Calculations on SiIOC(CH3)(CHC(CH3)(O))* → acac* + SiI* on the Si-terminated CoSi2(111) surface (acac: acetylacetonate) with rev-vdW-DF2 yield an O-Si bond length in the transition state (breaking bond) of 2.68 angstrom, a transition-state imaginary-mode wavenumber with immobile slab atoms, sign dropped of 82 cm^-1, a net adsorbate charge at the transition state from Bader analysis of -1.57 e and an E_ZPE(TS) − E_ZPE(IS) of -0.04 eV.